Computed values

| Compound | Symmetry | Case | Theory | Remark | Energy of substitution [eV] |
|---|---|---|---|---|---|
| Ge2Si5C | Amm2 | B substituting for C, 1 in 4 | DFT (r2SCAN) | - | -1.34 |
| GaTeY2 | R-3m | Lu substitutional on Y (Lu(Y)), 1 in every 14 substituted | DFT-PBEsol | - | 0.33 |
| F3Rh | Fd-3m | O substitutional on F (O(F)), 1 in every 24 substituted | hybrid DFT (HSE06) | - | 1.94 |
| O7WY3 | C222_1 | N substitutional on O (N(O)) (site 2 of 5), 1 in every 28 substituted | DFT-PBEsol | - | 1.70 |
| CuPdSn4 | Fmmm | Ag substitutional on Cu (Ag(Cu)), 1 in every 4 substituted | hybrid DFT (HSE06) | - | -0.03 |
| LaGa3 | P63/mmc | Si substituting for Ga, 1 in 18 | DFT (r2SCAN) | - | 0.25 |
| Hf3S7SeZr | P3m1 | Sb substitutional on Hf (Sb(Hf)) (site 2 of 3), 1 in every 12 substituted | rVV10 | - | 4.25 |
| infinite-layer CaCuO2 | - | Rh substitutional on Cu (Rh(Cu)), 1 in every 8 substituted | vdW-DF-C09 | doubtful: it includes the strain energy of another functional's geometry | 0.85 |
| NbTi2SnS8 | C2 | Zr substituting for Ti (site 1 of 2), 1 in 8 | DFT (r2SCAN) | doubtful: it includes the strain energy of another functional's geometry | -0.75 |
| Co2La2Mg | P4/mbm | Rh substitutional on Co (Rh(Co)), 1 in every 12 substituted | DFT-PBEsol | doubtful: the cells may be in different spin or electronic states, so their differences needn't come from the stated change | -1.29 |
| HfTaN2 | P-3m1 | Ti substituting for Hf, 1 in 9 | hybrid DFT (HSE06) | - | -0.46 |
| Ba4Ca5 | I4/mmm | Sr substitutional on Ba (Sr(Ba)), 1 in every 12 substituted | r²SCAN+SOC | doubtful: it includes the strain energy of another functional's geometry | -0.05 |
| Cs2H4Pt | P4_2/mnm | Cu substitutional on Pt (Cu(Pt)), 1 in every 4 substituted | hybrid DFT (HSE06) | doubtful: it includes the strain energy of another functional's geometry | 3.12 |
| V4InC2Sb | P-6m2 | Hg substituting for In, 1 in 4 | DFT (r2SCAN) | - | 0.33 |
| Ge2N2O | Cm | Na substitutional on Ge (Na(Ge)), 1 in every 12 substituted | PET-OMat-S (machine-learned potential) | - | 6.09 |
| YTaN2 | R-3m | Lu substituting for Y, 1 in 7 | OFR2 | doubtful: it includes the strain energy of another functional's geometry | -0.07 |
| Al2Co3Ga | P4/mmm | Hg substitutional on Ga (Hg(Ga)), 1 in every 4 substituted | r²SCAN+rVV10 | doubtful: it includes the strain energy of another functional's geometry | 2.41 |
| O5SiTiZn | Cc | Al substitutional on Si (Al(Si)), 1 in every 4 substituted | DFT-PBEsol | - | 2.47 |
| Hf2SSe5Ti | Cm | P substitutional on Se (P(Se)) (site 5 of 5), 1 in every 15 substituted | SevenNet-0 (machine-learned potential) | doubtful: it includes the strain energy of another functional's geometry | 1.28 |
| CaCu2O3 | Pmmn | Cl substituting for O (4-fold site), 1 in 24 | r²SCAN+D3(BJ) | - | 2.02 |
| BGa2LaRu2 | P4/mmm | Li substitutional on Ga (Li(Ga)), 1 in every 8 substituted | DFT-PBEsol | - | 1.44 |
| HfPd3 | Pm-3m | Zr substitutional on Hf (Zr(Hf)), 1 in every 8 substituted | DFT (r2SCAN) | - | 0.19 |
| Fe5Ge3 | P63/mcm | Al substituting for Fe (8-fold site), 1 in 20 | DFT (r2SCAN) | - | 0.68 |
| Ga5IrZr3 | P31m | Sn substitutional on Ga (Sn(Ga)) (12-fold site), 1 in every 15 substituted | BEEF-vdW | doubtful: it includes the strain energy of another functional's geometry | 0.94 |